Simulation summary

formula	system	functional	remark	result
N-doped tetragonal (P42/nmc) ZrO2 with N on 3.12% of anion sites and charge-compensating O vacancies on 1.56% of O sites	in its most stable orientation for a coherent match to the (111) plane of the polar polymorph under +2% biaxial strain, Zr32O61N2 supercell	DFT-PBEsol	the same calculation in r2SCAN+rVV10 missed its lab check; the tetragonal cell is distorted, and is tetragonal only on average; functionals disagree widely	mean static permittivity (at fixed strain) 39.4; static permittivity normal to the film (at fixed strain, with its fourfold axis at about 55° to the film's normal) 31.1; lowest principal static permittivity (at fixed strain) 20.8; middle principal static permittivity (at fixed strain) 39.2; highest principal static permittivity (at fixed strain) 58.2
Ba3Zr2O7 member of the Ruddlesden-Popper homologous series	(001) film at +2% biaxial strain, space group Cmcm, the ideal Ruddlesden-Popper cell's axes a ≤ b, single domain at 0 K and fixed strain	r²SCAN+rVV10 with PBEsol's Born charges and ε∞	not checked against measurements	mean static permittivity 61.4; static permittivity normal to the film 21.4; static permittivity along a 81.3; static permittivity along b 81.3; static permittivity along c 21.4
tetragonal (P42/nmc) ZrO2 with Sr on 3.12% of the cation sites and compensating vacancies on 1.56% of the O sites	clamped to the polar phase's (001) plane at -1% biaxial strain, in its own lowest orientation, one quasi-random Zr31SrO63 cell	DFT-PBEsol	the same calculation in r2SCAN+rVV10 missed its lab check	mean static permittivity (at fixed strain) 50.6; static permittivity normal to the film (at fixed strain, with its fourfold axis in the film's plane) 68.4; lowest principal static permittivity (at fixed strain) 22.1; middle principal static permittivity (at fixed strain) 55.4; highest principal static permittivity (at fixed strain) 74.4
perovskite compound SrZrO3	epitaxial (001) film, in-plane biaxial strain of +2%, orthorhombic Pnma, pseudocubic a ≤ b, monodomain, 0 K, strain held fixed	DFT (LDA)	not checked against measurements	mean static permittivity 39.7; static permittivity normal to the film 30.7; static permittivity along a 44.1; static permittivity along b 44.1; static permittivity along c 30.7
tetragonal P42/nmc Hf0.5Zr0.5O2 with Ce substituting 6.25% of the cations	-2% biaxial strain relative to the polar phase's (001) plane, lowest-energy orientation for this phase, one Hf15Zr15Ce2O64 SQS cell	DFT (LDA)	the same calculation in r2SCAN+rVV10 missed its lab check	mean static permittivity (at fixed strain) 36.2; static permittivity normal to the film (at fixed strain, with its fourfold axis in the film's plane) 42.8; lowest principal static permittivity (at fixed strain) 21.8; middle principal static permittivity (at fixed strain) 42.7; highest principal static permittivity (at fixed strain) 44.1
P21/c Hf0.5Zr0.5O2 with 12.5% of the cations replaced by Al and 6.25% by W	fully relaxed Hf13Zr13Al4W2O64 supercell, one special quasi-random structure	DFT-PBEsol	-	mean static permittivity (at fixed strain) 20.6; lowest principal static permittivity (at fixed strain) 16.2; middle principal static permittivity (at fixed strain) 20.9; highest principal static permittivity (at fixed strain) 24.7
polar orthorhombic (Pca21) Hf0.5Zr0.5O2 with Eu on 18.8% of the cation sites and compensating vacancies on 4.69% of the O sites	stress-free, one quasi-random Hf13Zr13Eu6O61 cell	r²SCAN+rVV10	the polar phase is strongly distorted; a more distorted form of the stress-free polar phase is lower	mean static permittivity (at fixed strain) 26.2; static permittivity along the long axis a (at fixed strain) 21.3; static permittivity along b (at fixed strain) 24.8; static permittivity along the polar axis c (at fixed strain) 32.6
Ce-doped monoclinic HfO2 (P21/c) with 6.25% of cation sites substituted	-2% biaxial strain relative to the polar phase's (111) plane, lowest-energy orientation for this phase, one Hf30Ce2O64 SQS cell	DFT (r2SCAN)	not checked against measurements; the monoclinic phase is strongly distorted	mean static permittivity (at fixed strain) 23.0; static permittivity normal to the film (at fixed strain, with its long axis at about 55° to the film's normal, its twofold axis at about 55° to the film's normal and the normal within its acute angle) 22.3; mean optical permittivity 4.68; lowest principal static permittivity (at fixed strain) 15.9; middle principal static permittivity (at fixed strain) 22.0; highest principal static permittivity (at fixed strain) 31.2
HfO2 in the tetragonal P42/nmc structure with Mg replacing 6.25% of the cations, charge-balanced by vacancies on 3.12% of the O sites	+2% biaxial strain relative to the polar phase's (111) plane, lowest-energy orientation for this phase, one Hf30Mg2O62 SQS cell	r²SCAN+rVV10	this method missed its lab check; the tetragonal cell is distorted, and is tetragonal only on average	mean static permittivity (at fixed strain) 27.0; static permittivity normal to the film (at fixed strain, with its fourfold axis at about 55° to the film's normal) 22.7; lowest principal static permittivity (at fixed strain) 19.2; middle principal static permittivity (at fixed strain) 28.3; highest principal static permittivity (at fixed strain) 33.6
ZrO2 in the polar orthorhombic Pca2_1 structure with Al replacing 3.12% and Ga replacing 3.12% of the cations, charge-balanced by vacancies on 1.56% of the O sites	fully relaxed Zr30AlGaO63 supercell, one special quasi-random structure	DFT (r2SCAN)	-	mean static permittivity (at fixed strain) 29.0; static permittivity along the long axis a (at fixed strain) 21.5; static permittivity along b (at fixed strain) 29.3; static permittivity along the polar axis c (at fixed strain) 36.1
anatase-phase TiO2 with 1 Sr substituted for Ti and 2 H inserted interstitially in a cell of 16 formula units	lowest-energy configuration found, relaxed to zero stress, space group C2, parent anatase axes with a ≤ b, single domain at 0 K and constant strain	DFT (LDA)	the same calculation in r2SCAN+rVV10 missed its lab check	mean static permittivity 34.7; static permittivity along a 39.4; static permittivity along b 39.4; static permittivity along c 25.5
Ge-substituted Pca2₁ ZrO2, 6.25% of cation sites	(111) film, biaxial strain ε = +1%, one quasi-random cation arrangement in a Zr30Ge2O64 cell	DFT-PBEsol	not checked against measurements	mean static permittivity (at fixed strain) 28.8; static permittivity normal to the film (at fixed strain) 29.5; mean optical permittivity 5.45; static permittivity along the long axis a (at fixed strain) 21.9; static permittivity along b (at fixed strain) 31.9; static permittivity along the polar axis c (at fixed strain) 32.7
ZrO2 in the monoclinic P21/c phase, Sc substituting on 3.12% of cation sites and Cl on 1.56% of anion sites	fully relaxed Zr31ScO63Cl supercell, one special quasi-random structure	r²SCAN+rVV10	-	mean static permittivity (at fixed strain) 20.2; lowest principal static permittivity (at fixed strain) 16.5; middle principal static permittivity (at fixed strain) 21.2; highest principal static permittivity (at fixed strain) 22.8
rutile phase of TiO2	C2 structure, (100) film constrained to the MoO2 lattice, directions refer to the ideal rutile cell, single-domain response at fixed strain and 0 K	DFT-PBEsol	the same calculation in r2SCAN+rVV10 missed its lab check; undoped rutile TiO2 comes out much too soft	mean static permittivity 107; static permittivity normal to the film 69.3; static permittivity along a 69.3; static permittivity along b 95.7; static permittivity along c 155
tetragonal (P42/nmc) Hf0.5Zr0.5O2 with Ga on 6.25% of the cation sites and compensating vacancies on 1.56% of the O sites	clamped to the polar phase's (111) plane at -3% biaxial strain, in its own lowest orientation, one quasi-random Hf15Zr15Ga2O63 cell	DFT (LDA)	the same calculation in r2SCAN+rVV10 missed its lab check; the tetragonal cell is distorted, and is tetragonal only on average	mean static permittivity (at fixed strain) 27.5; static permittivity normal to the film (at fixed strain, with its fourfold axis at about 55° to the film's normal) 31.1; lowest principal static permittivity (at fixed strain) 17.3; middle principal static permittivity (at fixed strain) 27.4; highest principal static permittivity (at fixed strain) 37.9
Ruddlesden-Popper Sr3Ti2O7 with 2 Hf for Ti in 2 formula units	lowest arrangement found, stress-free, space group Cc, the ideal Ruddlesden-Popper cell's axes a ≤ b, single domain at 0 K and fixed strain	DFT (LDA)	the same calculation in r2SCAN+rVV10 missed its lab check; the cell is polar, so this may be a frozen ferroelectric's response	mean static permittivity 47.9; static permittivity along a 62.2; static permittivity along b 62.2; static permittivity along c 19.4